DFT results

wurtzite ZnS with 41.7% Mg on the cation sublattice (zero external stress, random alloy modelled by one Zn28Mg20S48 SQS) was studied in PBEsol (remark: not checked against measurements), where its clamped static relative permittivity perpendicular to the c axis equals 7.86, its static dielectric constant along c at fixed strain equals 8.37, its ε∞ (E ⊥ c) equals 5.15 and its ion-clamped dielectric constant parallel to c equals 5.25.